DFT results

crystal, symmetry, case, method, remark, result
Ni, Fm-3m, "unsupported 1.21-nm-thick nanosheet with (100) faces, made, 7 atomic layers", r2SCAN on rescaled PBEsol geometries, -, density of states at the Fermi level 1.30 states/(eV atom)
β-Ga2O3, C2/m, "Be–C defect pair (Be_{Ga}–C_{O}), charge +3, on the Ga site with 6 O at 1.94 to 2.07 Å and the O site with 4 Ga at 1.87 to 2.07 Å, atom: O with 1 C at 1.30 Å and 1 Ga at 1.95 Å, 1.3 Å from the defect", HSE06 ΔSCF on r2SCAN geometries, such values missed their lab check, O 1s XPS chemical shift vs. the equivalent site in the defect-free crystal 2.97 eV; O 1s core-level shift with respect to the site-averaged pristine bulk value 2.74 eV
"cleavage of hydrogen from surface-bound SiHF2, with SiF2 and H both staying adsorbed, on Mo5Si3(110) terminated by silicon", -, -, r2SCAN+rVV10//rev-vdW-DF2, the same calculation in rev-vdW-DF2 missed its lab check, activation barrier relative to the adsorbed reactant 0.86 eV
Mo2C, Pbcn, "vacancy-mediated Zr diffusion, on Mo's site, paired with a vacancy of Mo, axes a < c < b", optB86b-vdW on r2SCAN geometries, not checked against measurements, binding energy of the solute–vacancy pair (positive values mean binding) 0.05 eV
"amorphous mixed oxide of indium, gallium and zinc in the atomic proportions 1:3:6", -, "Ga atom (bonded to 4 O; 1.99 Å from the defect) at an O vacancy (charge +2; the missing O was bonded to 2 Ga and 1 Zn; nearest metals Ga at 1.6 Å, Ga at 2.0 Å, Zn at 2.4 Å, Ga at 3.3 Å and Zn at 3.3 Å)", LAK on r2SCAN geometries, such values missed their lab check; a learned potential made the glass; includes a lasting rearrangement of the glass, ⁷¹Ga quadrupolar coupling constant C_Q 18.9 MHz
w-Zn0.67Mg0.33O with 4.17% Se on the anion sublattice, -, "stress-free, one quasi-random Zn32Mg16O46Se2 cell", r²SCAN, not checked against measurements, thickness-mode electromechanical coupling coefficient kt² 12.2 %
decomposition of HCOOH* to CHOH* + O* over Rh(111) in the presence of coadsorbed cyclopentadienyl (Cp) at 1.3 nm⁻², -, 1.57 nm² cell, rev-vdW-DF2, this method missed its lab check on clean surfaces' barriers; any barrier to entering the layer is left out, apparent activation energy relative to the gas-phase reactant 0.24 eV
wurtzite AlN with Li on 12.5% of the cation sites and Si on 25% of the cation sites, -, "stress-free, one quasi-random Al30Si12Li6N48 cell, uniform polarization reversal through the layered hexagonal structure", HSE06 on r2SCAN+rVV10 geometries, -, theoretical bandgap (at the transition state) 3.65 eV
zinc-blende GaP, F-43m, "Zn on Ga's site next to a vacancy of P, charge +2, atom: P with 1 Zn at 2.29 Å and 3 Ga at 2.34 to 2.37 Å, 2.3 Å from the defect", r²SCAN, -, ground-state Bader charge of P -0.81 e; Bader charge difference Δq of P (defective minus pristine crystal) -0.01 e
CH3CH2CH3* → CH3CH2CH2* + H* step on the (101) face of Al/Cu-terminated θ-CuAl2, -, -, harmonic transition-state theory on rev-vdW-DF2, this method missed its lab check on barriers, "decadic logarithm of the forward rate coefficient in s⁻¹ at 200 °C -3.6; decadic logarithm of the forward rate coefficient in s⁻¹ at 300 °C -0.9; decadic logarithm of the forward rate coefficient in s⁻¹ at 400 °C 0.9; log10 of the site-normalized backward rate constant in s⁻¹ at unit coverages, 300 °C 0.8; log10 of the reactive uptake coefficient per gas-surface collision at T = 300 °C -13.7"
Au-doped Σ13 (431)[-111] symmetric tilt grain boundary in bcc Mo, -, one solute atom per 1.01 nm², r²SCAN, only its sign was checked against measurements, "Rice-Wang change in work of separation per solute atom, solute at its most stable site on either fracture surface (negative if embrittling) -1.37 eV; areal change in separation energy caused by the solute, for the most favorable site on either fracture surface -0.22 J m⁻²"
4H-SiC(000-1):H (1 ML H on the top C layer) after substitution of 12.2 H nm⁻² by Br, -, 0.98 nm² cell, HSE06//r2SCAN+rVV10, "a rebuilt layer, which a real surface needn't reach; on the hexagonally stacked one of this polytype's two terraces; r2SCAN+rVV10 missed its lab check on level shifts", "change in the vacuum level from the unmodified surface, with potentials aligned deep in the slab 2.37 eV"